We ran MACE-MPA-0+D3(BJ) (machine-learned potential) on Al2SeS (P-6m2) and found that its formation enthalpy is -0.77 eV per atom.
We ran DFT (PBE) on monoclinic ordered YSc₁.₅In₀.₅N₃ (Cm) and found that its formation enthalpy is -1.44 eV per atom.